First-principles data

r2SCAN+rVV10 predicts that the reaction [C4H9S]* + Y(MeCp)3 → MeCp* + [C4H9S]Y(MeCp)2 (Y(MeCp)3 = tris(methylcyclopentadienyl)yttrium) at a full inhibitor layer of butanethiol (bound by BuSH → C4H9S* + ½ H2; 5.6 per nm²), less one molecule per cell, on clean TiN(100) (1.78 nm² cell) (remark: not checked against measurements; from a constrained structure, not a true saddle; the reference layer relaxed to a lower form) has a saddle-point energy relative to the isolated reactants of 3.68 eV.